According to optB88-vdW//rev-vdW-DF2, an adlayer of CH3O on Hf/N-terminated HfN(100) (1.03 nm² cell) (remark: not checked against measurements; the program warned about an electronic state) has a mean formation energy per adsorbate (1.0 per nm², against CH4(g), H2O(g) and H2(g)) of -0.93 eV, a mean formation energy per adsorbate (7.8 per nm², against CH4(g), H2O(g) and H2(g)) of -1.08 eV, a mean formation energy per adsorbate (8.8 per nm², against CH4(g), H2O(g) and H2(g)) of -1.04 eV and a mean formation energy per adsorbate (9.7 per nm², against CH4(g), H2O(g) and H2(g)) of -0.92 eV.